Simulation summary

SCAN+rVV10 gives Pb<sub>2</sub>SrBr<sub>5</sub>Cl [Cm] (remark: doubtful) a hole mass (harmonic mean over directions) of 2.918 m_e.
r2SCAN predicts that WZn<sub>3</sub>N<sub>4</sub> [I-42m] has a lowest optical phonon at the zone centre (negative if imaginary) of 146.2 cm⁻¹, a mean lattice thermal conductivity at 300 K of 41.78 W/(m K), a lattice thermal conductivity across the c axis at 300 K of 41.33 W/(m K) and a mean lattice thermal conductivity at 300 K with a single isotope of each element of 47.29 W/(m K).
r2SCAN gives CuAuRb<sub>2</sub>Se<sub>2</sub> [C2/m] (+2% uniaxial deformation along [100]) a lowest optical phonon at the zone centre (negative if imaginary) of 28.34 cm⁻¹, a mean electronic relative permittivity of 4.417 and a long-wavelength refractive index (mean over directions) of 2.102.
PBEsol gives BaSr2ZrSn2O9 [P3m1] a lowest optical phonon at the zone centre (negative if imaginary) of -123.2 cm⁻¹.